- GaAl3P2Sb2 in Cm, monoclinic, (010)-oriented surface, 4.1 Å thin film: r2SCAN+D3(BJ) ionization potential 5.65 eV
- Lu2Si2O7 in P4_12_12, tetragonal, neutral Si vacancy, 44-atom host supercell, chemical potentials taken from the elemental phases: r2SCAN formation energy 13.57 eV
- In3Te in P4/mmm, (110) surface, 13.9 Å film: HSE06 (remark: doubtful: it includes the strain energy of another functional's geometry) surface energy 0.28 J/m²
- Fr5HF4 in I4/m, tetragonal: PBEsol elastic Debye temperature 127.8 K
- LaCoC in P2_1/c, monoclinic, (010)-oriented surface, 9.3 Å thin film: PBEsol surface energy 1.57 J/m²
- MgAg2SiS4 in I-42m: MACE-MPA-0+D3(BJ) (machine-learned potential) elastic constant C44 14.35 GPa, Poisson's ratio (Hill average) 0.408, longitudinal speed of sound in a polycrystal 4.555 km/s, transverse speed of sound in a polycrystal 1.793 km/s, elastic Debye temperature 218.0 K
- Zr2TiN2 in C2/m, monoclinic, (100)-oriented surface, 9.2 Å thin film: HSE06 (remark: doubtful: it includes the strain energy of another functional's geometry) surface energy 2.85 J/m²
- Hf3Zr2S4Se6 in Cm, monoclinic, 2D sheet, number of layers: 2: sX-LDA calculated smallest direct gap 1.006 eV
- rhombohedral BaBiO3, K incorporated on the Bi sublattice (site 2 of 2), substitution level 1/8: BEEF-vdW substitution energy 1.21 eV
- GaAlS3 in Pnma, orthorhombic, (010)-oriented surface, 5.3 Å thin film: HISS calculated band gap 3.77 eV
- SrAuAs in I4_1md, tetragonal, (110)-oriented surface, 12.4 Å thin film: HSE06 calculated smallest direct gap 0.622 eV
- FeGe2 in I4/mcm, Os substituting for Fe, 1 in 8: PBEsol substitution energy 0.60 eV